Calculated properties

* Hf2Si3Bi2 (Pmmn): r2SCAN+rVV10 calculated band-gap energy 0.00 eV